With DD-PBE0 on HSE06 geometries, we obtain for C on Ge's site next to N on Ge's site in diamond-cubic Ge (Fd-3m) (at the measured lattice, charge 0, spin 1/2, about C3v symmetry, nucleus: Ge with 4 Ge at 2.44 to 2.47 Å, 3.54 Å from the atom with the most spin, mean of 3 alike) (remark: the isotropic part lacks core polarization) an isotropic ⁷³Ge hyperfine constant of -11.0 MHz and a ⁷³Ge axial hyperfine parameter b (defined by A∥ = a + 2b) of -2.56 MHz. With PBEsol on HSE06 geometries, we obtain for an Y dopant on a Ge site in quartz-type GeO2 (charge 0, spin 1/2, about C1 symmetry, nucleus: Ge with 4 O at 1.74 Å, 3.69 Å from the atom with the most spin) (remark: a lower, rearranged state exists; the isotropic part lacks core polarization) an isotropic ⁷³Ge hyperfine constant of 0.85 MHz and a ⁷³Ge axial hyperfine parameter b (defined by A∥ = a + 2b) of -0.06 MHz.